Simulation summary

* Nb2LiRbS6 in R32: MACE-MPA-0 (machine-learned potential) (remark: without LO-TO splitting) highest phonon wavenumber at q = 0 (without LO–TO splitting) 390 1/cm